DFT results

In$_2$GaAl$_3$As$_6$ in C2/m, No. 12, neutral missing In atom (VIn), 36-atom cell, μ$_i$ = μ$_i$(pure element)
functional: r2SCAN+rVV10
formation enthalpy: 1.17 eV

WMoS$_3$Se in R3m, No. 160, neutral missing Se atom (VSe), 24-atom cell, μ$_i$ = μ$_i$(pure element)
functional: GGA-PBEsol
remark: doubtful: it includes the strain energy of another functional's geometry
formation enthalpy: 2.78 eV

SnGeSTe in R3m, neutral Te vacancy, 28-atom cell, from the pure elements
functional: MACE-MPA-0 (machine-learned potential)
formation enthalpy: 1.12 eV

Ga$_4$TeSe$_3$ in P3m1, No. 156, neutral H at an interstitial site (H$_{\mathrm{i}}$), 32-atom cell, μ$_i$ = μ$_i$(pure element)
functional: r2SCAN+D3(BJ)
remark: doubtful
formation enthalpy: 1.45 eV

HfTi$_2$C$_3$ in P$\bar{3}$m1, No. 164, neutral missing Ti atom (VTi), 24-atom cell, μ$_i$ = μ$_i$(pure element)
functional: r²SCAN
formation enthalpy: 9.57 eV

GeSi$_4$C$_4$Sn in Cm, No. 8, neutral Ge-on-C antisite defect (GeC) (site 3 of 4), 30-atom cell, μ$_i$ = μ$_i$(pure element)
functional: MACE-MPA-0 (machine-learned potential)
formation enthalpy: 3.02 eV

Ga4Se3S in P3m1, neutral S vacancy, 32-atom cell, from the pure elements
functional: PBE+D3(BJ)
formation enthalpy: 3.35 eV

Ag3AsS3 in R3c, neutral Ag vacancy, 28-atom cell, from the pure elements
functional: GGA-PBE
remark: doubtful: it includes the strain energy of another functional's geometry
formation enthalpy: -0.05 eV